We ran HSEsol on tetragonal MgHfN<sub>2</sub> (I4<sub>1</sub>/amd) and found that its calculated VBM–CBM gap is 1.67 eV.
When Sr2PbO4-type Cd<sub>2</sub>SnO<sub>4</sub> is calculated with HSE06, the calculated VBM–CBM gap is 2.10 eV.
We ran Boltzmann equation in PET-MAD, on a structure that the potential relaxed and DFT didn't on tetragonal TlGaTe<sub>2</sub> (I4/mcm) (temperature: 300) and found that its mode-averaged relative phonon linewidth ⟨Γ/ω⟩ (MLFF + BTE, 300 K) is 14.17 %.
We ran r²SCAN+rVV10 on monoclinic BeSnAsP (Cc) and found that its shear modulus G is 51 GPa and its elastic modulus is 125 GPa.
We ran r²SCAN+rVV10 on tetragonal Hf<sub>3</sub>ZrO<sub>8</sub> (I-42m) and found that its elongation of the equilibrium crystal shape is 1, its flatness of the crystal's equilibrium form is 1.2, its area fraction of the dominant facet family in the Wulff shape is 48 %, its average surface energy γ<sub>avg</sub> of the Wulff particle is 1.62 J/m², its 5 nm particle formation energy is -3.666 eV atom⁻¹ and its sphericity (Wulff construction) is 0.92.
When Cu3Mg(OH)6Cl2 (P-3m1) is calculated with r²SCAN+U+rVV10 (remark: the magnetic order is undecided), the net magnetic moment μ is 0.17 Bohr magnetons per atom.
When Li on Be's site in CdBe4Te5 (I-4m2) is calculated with a hydrogen-like model (on r²SCAN+rVV10's band mass) (remark: a hydrogen-like estimate), the depth of the deepest CTL from the closest band edge is 0.09 eV and the acceptor level above the VBM is 0.09 eV.
When NaAgGe (Imm2) is calculated with r2SCAN, the calculated density is 5.48 g/cm³, the energy above the convex hull of competing phases is 30 meV per atom, the cohesive energy of the solid is 2.72 eV atom⁻¹ and the DOS at the Fermi level is 0.25 per eV per atom.
We ran r²SCAN (on a learned potential's structures, which DFT didn't relax again where its forces were small, with any size correction from that potential's own relaxations) on high-temperature clinoenstatite (MgSiO3) (C2/c) and found that its copper interstitial migration energy along the most favorable pathway is 0.266 eV.
We ran r²SCAN, against HSE06's band edges on Se-site Bi (Bi<sub>Se</sub>) in orthorhombic Cu<sub>3</sub>PSe<sub>2</sub>S<sub>2</sub> (Pmn2<sub>1</sub>) and found that its depth of the donor charge transition level from the CBM is 0.76 eV, its acceptor level above the VBM is 1.43 eV and its depth of the deepest CTL from the closest band edge is 0.76 eV.
We ran r2SCAN on orthorhombic MnNb<sub>2</sub>O<sub>6</sub> (311) (Pbcn) and found that its surface energy σ is 1.01 J/m².
When tetragonal Ba<sub>3</sub>Cu<sub>2</sub>O<sub>6</sub> (I4/mmm) is calculated with r2SCAN, the average volume per atom is 15.2 Å³/atom.
We ran RPBE on tetragonal TiCu<sub>2</sub>P (I4<sub>1</sub>/amd) (slab: large) (remark: −1.17 eV on another face) and found that its DFT-RPBE adsorption energy E<sub>ads</sub> of Cl is -0.972 eV.
We ran r2SCAN on rhombohedral InGeTe<sub>2</sub> (10-14) (R-3m) and found that its surface energy σ is 0.22 J/m².
When the (110) surface of Ti4PdZn (P4/mmm) is calculated with r2SCAN, the surface energy σ is 2.10 J/m².
We ran r2SCAN on the (001) surface of Ca3Pd2Ga9 (Immm) and found that its surface energy σ is 1.02 J/m².